{"formula": "orthorhombic KSi₂N₃", "sg": "#36", "xc": "r²SCAN", "calculated direct gap E_g^dir [eV]": 4.69}
{"formula": "triclinic NaTlSi₂O₄(OH)₄", "sg": "#1", "xc": "r2SCAN+rVV10", "calculated direct gap E_g^dir [eV]": 2.39}
{"formula": "Fe2UO6", "sg": "P-31m", "xc": "r2SCAN+U", "calculated direct gap E_g^dir [eV]": 1.70}
{"formula": "hexagonal GeH₃AsO₆", "sg": "#173", "xc": "r²SCAN", "calculated direct gap E_g^dir [eV]": 4.25}
{"formula": "orthorhombic Rb₃Mg₂PbBi₃", "sg": "#59", "xc": "HSE", "calculated direct gap E_g^dir [eV]": 0.93}
{"formula": "trigonal Al₂SiCN₂", "sg": "#156", "xc": "HSE", "calculated direct gap E_g^dir [eV]": 4.42}
{"formula": "Sc2Se2S", "sg": "C2/m", "xc": "HSE", "calculated direct gap E_g^dir [eV]": 2.08, "crystal density [g/cc]": 3.94, "energy relative to competing phases [meV/atom]": 24}
{"formula": "cubic Hg₃S₂F₂", "sg": "#199", "xc": "HSE", "calculated direct gap E_g^dir [eV]": 3.38}
{"formula": "rutile PtO₂", "xc": "HSE06+D3", "calculated direct gap E_g^dir [eV]": 0.74, "crystal density [g/cc]": 11.95, "energy relative to competing phases [meV/atom]": 16, "experiment": "PtO2 (phase not stated): density = 10200 kg/m³, or 10.2 g/cm³ (298 K)"}
{"formula": "Cu2HfTeS2", "sg": "C2/m", "xc": "HSE", "calculated direct gap E_g^dir [eV]": 0.42}
{"formula": "CsTlSn2Te6", "sg": "P1", "xc": "HSE", "calculated direct gap E_g^dir [eV]": 1.13}
{"formula": "TlF3", "sg": "Fm-3m", "xc": "HSE", "calculated direct gap E_g^dir [eV]": 1.24, "crystal density [g/cc]": 10.32, "energy relative to competing phases [meV/atom]": 480, "experiment": "TlF3 (Pnma): density = 8.65 g/cm³ (298 K)"}
{"formula": "rhombohedral AgSbCl₆", "sg": "#148", "xc": "HSE", "calculated direct gap E_g^dir [eV]": 2.21}
{"formula": "orthorhombic LuOBr", "sg": "#59", "xc": "HSE", "calculated direct gap E_g^dir [eV]": 5.74}
{"formula": "Na3Sb2Te3", "sg": "R3", "case": "no spin", "xc": "r2SCAN+rVV10", "calculated direct gap E_g^dir [eV]": 0.87}
{"formula": "tetragonal BiAsO₄", "sg": "#141", "xc": "HSE", "calculated direct gap E_g^dir [eV]": 4.93}
{"formula": "monoclinic LiSr₂Be₂N₃", "sg": "#15", "xc": "r2SCAN+rVV10", "calculated direct gap E_g^dir [eV]": 1.80}
{"formula": "tetragonal CsBrF", "sg": "#139", "xc": "HSE", "calculated direct gap E_g^dir [eV]": 3.93}
{"formula": "monoclinic ThB₂O₅", "sg": "#11", "xc": "HSE", "calculated direct gap E_g^dir [eV]": 6.61}
{"formula": "rhombohedral ordered CuTa₀.₅Nb₀.₅O₃", "sg": "#148", "xc": "HSE", "calculated direct gap E_g^dir [eV]": 1.73}
{"formula": "Li2InAlS4", "sg": "I-4", "xc": "HSE", "calculated direct gap E_g^dir [eV]": 4.04}
{"formula": "monoclinic ordered K₀.₅Li₀.₅F", "sg": "#15", "xc": "HSE", "calculated direct gap E_g^dir [eV]": 8.43, "crystal density [g/cc]": 2.29, "energy relative to competing phases [meV/atom]": 51}
{"formula": "tetragonal Cs₄AuSbCl₁₀", "sg": "#139", "xc": "HSE", "calculated direct gap E_g^dir [eV]": 1.22}
{"formula": "elpasolite Cs₂NaEuF₆", "xc": "HSE", "calculated direct gap E_g^dir [eV]": 5.25}
{"formula": "orthorhombic KPdF₃", "sg": "#62", "xc": "HSE", "calculated direct gap E_g^dir [eV]": 3.93, "crystal density [g/cc]": 4.33, "energy relative to competing phases [meV/atom]": -4, "experiment": "density = 4.4 g/cm³ (orthorhombic, GdFeO3 type, calculated from X-ray cell)"}
{"formula": "tetragonal LiNbWO₆", "sg": "#113", "xc": "HSE", "calculated direct gap E_g^dir [eV]": 4.01, "crystal density [g/cc]": 6.21, "energy relative to competing phases [meV/atom]": 23}
{"formula": "Zn2(AsO4)(OH)", "sg": "P-1", "xc": "r2SCAN+rVV10", "calculated direct gap E_g^dir [eV]": 3.14}
{"formula": "orthorhombic ordered Ba₀.₅Ca₀.₅Be₂N₂", "sg": "#66", "xc": "HSE", "calculated direct gap E_g^dir [eV]": 2.97}
{"formula": "orthorhombic InGaSnCl₆", "sg": "#33", "xc": "HSEsol", "calculated direct gap E_g^dir [eV]": 4.20, "calculated E_gap with SO coupling [eV]": 4.15, "crystal density [g/cc]": 2.78, "energy relative to competing phases [meV/atom]": 30}
{"formula": "CaSnF6", "sg": "Cmcm", "xc": "HSE", "calculated direct gap E_g^dir [eV]": 8.09}
{"formula": "tetragonal CuFe₂AuTe₄", "sg": "#121", "xc": "HSE", "calculated direct gap E_g^dir [eV]": 1.26}
{"formula": "orthorhombic BaYAgSe₃", "sg": "#63", "xc": "HSE", "calculated direct gap E_g^dir [eV]": 2.39}